Calculated properties

crystal & symmetry & system & functional & remark & computed Eg [eV] & experiment \\
\hline
tetragonal InFe2Zr & P4/mmm & - & HSE06 hybrid DFT & - & 0.00 & - \\
Ag2O & Imma & - & GAM & doubtful: it relaxed to a cell whose proportions differ from the given one's by over 8% & 0.56 & Ag2O (Pn-3m): band gap 1.46 eV (p-type) \\
monoclinic SnIn7Pt4Rh2 & Pm & +1.6% [100] uniaxial strain & DFT (PBEsol) & - & 0.00 & - \\
CaZn2O3 & Immm & at 10 GPa & HSE06 hybrid DFT & - & 3.14 & - \\